Si–Ge oxidation reaction between HO2⁻ and the Si(OH)F2–GeH3 molecular cluster model of SiGe in aqueous solution, extra explicit H2O: 3, etchant: 1 mol/L, reaction type: multistep oxidation | ωB97M-V/SMD//B3LYP-D4 (remark: this method missed its lab check; another of the molecules may react from a side branch more easily; rough, as its top isn't a saddle; ωB97M-V's barriers for Ge and SiGe are far above those from measured etch rates) | gas-phase electronic term ΔE‡_gas of the Gibbs energy of activation at 25 °C 41.1 kJ/mol | ΔΔG‡_solv (continuum model, 25 °C) 5.8 kJ/mol | contribution of the zero-point energy change to the free energy of activation at 25 °C -3.8 kJ/mol | thermal correction to ΔH‡ at 25 °C (ZPE not included) -3.7 kJ/mol | −TΔ‡S (25 °C) 7.9 kJ/mol